Computed values

Crystal; Space group; Case; Theory; Remark; Result; experimental value
initially clean amorphous InGaZnO4 with 3.4 O atoms per nm² replaced by S; -; reaction O(surface) + 1/2 S2(g) → S(surface) + 1/2 O2(g), 1.16 nm² cell; RPBE//r2SCAN+rVV10; "not checked against measurements; one patch of a glass that a learned potential made"; cumulative average reaction energy up to this coverage, starting from zero 0.49 eV; -
clean (-111) face of ZrO2 in the monoclinic phase; -; "surface Zr atom (bonded to 6 O, and to O of the adsorbate; 1.0 Å below the adsorbate-free surface's top heavy atom; one of 2 alike) beside intact adsorbed acetylacetone (enol), coverage 0.75 per nm²"; HSE06 ΔSCF on r2SCAN+rVV10 geometries; "its lab check passed, but had no case like this; at best metastable, as a reacted form is lower; less sure for a transition metal in a compound"; Zr 3d5/2 CLS relative to the substrate component 0.06 eV; -
4H-carborundum; -; substitutional calcium on the silicon site, 4H polytype, quasi-cubic (k) Si site, charge +1, 3 unpaired electrons, no free-carrier scattering, 1e20 defects/cm³, averaged over directions; r2SCAN + T-matrix and Boltzmann transport; "this method missed its lab check on dopants that give free carriers; the defect's scattering is probably a little low; leaves out scattering by the defect's spin or reorientation"; "κ_lat at room temperature with boundary scattering (L = 20 nm) 23.8 W/m·K; κ_lat at room temperature with boundary scattering (L = 100 nm) 48.7 W/m·K; κ_lat at room temperature with boundary scattering (L = 1000 nm) 79.1 W/m·K"; -
TiO2/GeO2 superlattice (rutile phase, (001) stacking); -; 3 and 3 cation planes in turn, stress-free, space group Amm2, the ideal rutile cell's axes a ≤ b, single domain at 0 K and fixed strain; r2SCAN+rVV10 with PBEsol's Born charges and ε∞; "this method missed its lab check; the cell is polar, so this may be a frozen ferroelectric's response; undoped rutile TiO2 comes out much too soft"; "orientationally averaged static dielectric constant 41.2; cross-plane static dielectric constant κ 25.4; total (electronic + ionic) dielectric constant along a 49.1; εb(0) 49.1; static permittivity parallel to the c axis 25.4"; -
reaction Ir(MeCp)(chd)(g) + 9/2 CH3CH(CH3)OH(g) → Ir(s) + 9/2 CH3C(CH3)O(g) + 6 C2H4(g); -; chd: 1,3-cyclohexadiene; RPBE//rev-vdW-DF2; this method missed its lab check, putting depositions too far uphill; "ΔEel for the reaction 2.18 eV; ΔrG at 200 °C, pi = 1 bar for every gas -2.91 eV; ΔrG at 300 °C, pi = 1 bar for every gas -3.84 eV; ΔrG at 400 °C, pi = 1 bar for every gas -4.76 eV"; -
gas-phase DEA channel B(NH2)3 + e⁻ → B(NH2)2 + NH2⁻; -; -; PBE0-D3(BJ)//ωB97X-D3(BJ); not checked against measurements; 0 K thermochemical threshold energy 4.65 eV; -
P42/nmc tetragonal HfO2, Cd on 9.38% of cation sites, compensating O vacancies on 4.69% of O sites; -; stress-free, one quasi-random Hf29Cd3O61 cell; LDA; "the same calculation in r2SCAN+rVV10 missed its lab check; the tetragonal cell is distorted, and is tetragonal only on average"; E − E_Pca2_1 -14.3 meV per formula unit; -
coordination of the CN⁻ anion to [Fe(CN)2(H2O)4]⁺ in water to yield neutral [Fe(CN)3(H2O)3] and release one H2O; -; ligand, in any protonation state: cyanide; PBE0-D3(BJ)/SMD//B3LYP-D4 with 12 explicit outer waters; "the same calculation in ωB97M-V/SMD missed its lab check; the method's mean absolute error on like measurements is 2.2 log units"; base-10 logarithm of the binding constant K at 25 °C 7.9; -
cubic GaSb (gallium(III) antimonide); #216; full screw dislocation, Burgers vector 1/2⟨110⟩, line along ⟨110⟩, lowest core structure found, dipole array with cores 21 Å apart; r2SCAN; not checked against measurements; "shortest Ga–Sb bond in the dislocation core 2.60 Å; maximum Ga–Sb bond length at the dislocation core 2.80 Å; length of the Sb-Sb bond in the dislocation core 2.91 Å; length of the Ga-Ga bond in the dislocation core 2.52 Å"; -
cyclo[CCCH(O)CHCHCH](ads) → CHCHCHCCCHO(ads) on Ru(10-11); -; -; rev-vdW-DF2; this method missed its lab check; activation energy from the adsorbed reactant 0.72 eV; -
cubic RuSi (ruthenium monosilicide); #221; -; r2SCAN+rVV10 on rescaled r2SCAN geometries; -; heat of formation -0.7 eV per atom; RuSi (phase not stated): formation enthalpy = -84.5 kJ/mol (298 K)
Ca:HfO2, monoclinic P21/c, with Ca on 3.12% of cation sites, compensating V_O on 1.56% and uncompensated V_O on 1.56% of O sites; -; stress-free, one quasi-random Hf31CaO62 cell; r2SCAN+rVV10; -; "beta angle of the monoclinic unit cell 99.2 degrees; volume per cation 34.36 Å3"; -
AlN; P63mc; ordered alloy with Ga on 1 of 4 Al sites, wurtzite structure, neutral Al3GaN4 cell of symmetry P3m1, Ga fills whole (0001) planes, in tension along [0001], other stresses relaxed; r2SCAN; -; "shortest Ga–N bond length at peak stress among bonds present in the unstrained crystal 1.94 Å; maximum Ga–N bond length at peak stress (bonds as defined in the unstrained crystal) 2.31 Å; shortest Al–N bond length at peak stress among bonds present in the unstrained crystal 1.9 Å; maximum Al–N bond length at peak stress (bonds as defined in the unstrained crystal) 2.18 Å"; -
gaseous RuI; -; name: ruthenium monoiodide; ωB97M-V//ωB97X-D3(BJ); -; ground-state multiplicity 4; -
H/Si(110) (1 H on each first-layer Si); -; reaction Si-H* + B2H6 → Si-B2H5* + H2, 1.25 nm² cell, gas at 10 Pa; transition-state theory on rev-vdW-DF2//r2SCAN+rVV10; "this method missed its lab check on sticking probabilities; a lower path may exist"; "Arrhenius activation energy of the surface reaction starting from the adsorbed state at 250 °C 1.59 eV; log10 of the rate constant from the adsorbed state in s⁻¹ at 250 °C -3.7; base-10 logarithm of the reverse rate coefficient in s⁻¹ at 250 °C 8.8; log10 of the reactive uptake coefficient at 250 °C -17.1"; -
gas-phase reaction Sb(OMe)3 + H2O → Sb(OH)(OMe)2 + MeOH; -; -; r2SCAN-D4//PBE0-D3(BJ); "not checked against measurements; the barrier from the reactants' complex may be much higher"; ΔH^‡ at 298 K for one step, referenced to isolated reactants 20.8 kJ/mol; -